Calculated properties

- RuPtNi2Al2, (110) film, about 8 Å thick, with Ag for the outermost Al: PBEsol magnetic moment per atom 0.05 Bohr magnetons per atom
- Sc3Mn2PdGe3 [Amm2]: PBEsol (remark: not the ground state) magnetic moment per atom 0.46 Bohr magnetons per atom
- (110) Fe4Pt3Ni surface [P4/mmm, tetragonal], 7.5 Å film: PBEsol magnetic moment per atom 1.68 Bohr magnetons per atom
- (311) molybdenum(IV) oxide surface [Fm-3m, cubic], 8.9 Å film: r²SCAN magnetic moment per atom 0.67 Bohr magnetons per atom
- (100) USbTe surface [P4/nmm, tetragonal], 4.2 Å film: PBEsol+SOC (remark: doubtful: the cells may be in different spin or electronic states, so their differences needn't come from the stated change) magnetic moment per atom 0.84 Bohr magnetons per atom
- TbTlSe2 [R-3m]: PBEsol magnetic moment per atom 1.50 Bohr magnetons per atom
- (010) MnAl2 surface [Fddd, orthorhombic], 7.9 Å film: PBEsol magnetic moment per atom 0.64 Bohr magnetons per atom
- Fe5Ge [P-3m1, trigonal]: r²SCAN magnetic moment per atom 2.14 Bohr magnetons per atom
- (110) RuCo2Al surface [Fm-3m, cubic], 6.1 Å film: PBEsol magnetic moment per atom 0.88 Bohr magnetons per atom
- (110) TiTcCoSn surface [F-43m, cubic], 4.3 Å film: PBEsol magnetic moment per atom 0.12 Bohr magnetons per atom
- (100) EuCrO4 surface [I41/amd, tetragonal], 10.9 Å film: PBEsol magnetic moment per atom 1.17 Bohr magnetons per atom
- TaMn2Si [Fm-3m, cubic]: PBEsol magnetic moment per atom 0.23 Bohr magnetons per atom
- (100) CaCo2Sn2 surface [I4/mmm, tetragonal], 8.3 Å film: PBEsol magnetic moment per atom 0.41 Bohr magnetons per atom
- Ti2NiAl3, thin (10-10)-oriented layer, about 9 Å thick (on the ordered crystal's own axes), with Cu for the outermost Al: HSE06 magnetic moment per atom 0.53 Bohr magnetons per atom
- D019 Co3Pt: r²SCAN+SOC magnetic moment per atom 1.50 Bohr magnetons per atom
- Ni4Pd3Al [Fmmm, orthorhombic]: HSEsol magnetic moment per atom 0.41 Bohr magnetons per atom
- (0001) Ba3MnN3 surface [P63/m, hexagonal], 13.6 Å film: PBEsol magnetic moment per atom 0.12 Bohr magnetons per atom
- Sc4ZrTi3Co8 [Pm-3m, cubic]: r²SCAN (remark: doubtful) magnetic moment per atom 0.27 Bohr magnetons per atom
- (11-20) PtNi2Cu3 surface [P3m1, trigonal], 3.9 Å film: HSE06 magnetic moment per atom 0.39 Bohr magnetons per atom
- Fe4IrAl5, thin (110)-oriented layer, about 8 Å thick, with Zn for the outermost Al: HSE12 magnetic moment per atom 1.14 Bohr magnetons per atom
- orthorhombic copper metagermanate, isolated sheet, 1 layer: HSE03 (remark: not the ground state) magnetic moment per atom 0.20 Bohr magnetons per atom
- V2Sn2S3Se5 [Cm, monoclinic]: HSE06+D3(BJ) magnetic moment per atom 0.17 Bohr magnetons per atom
- Ti2WRh, thin (110)-oriented layer, about 9 Å thick, with Cr for the outermost Ti: PBEsol magnetic moment per atom 0.30 Bohr magnetons per atom
- PtNiF2 [R-3m]: r²SCAN (remark: doubtful) magnetic moment per atom 0.62 Bohr magnetons per atom